DFT results

Q: What does r2SCAN meta-GGA give for the (211) surface of Ca3Ta2O8 (I41/a)?
A: The γ_surf is 1.01 J m-2.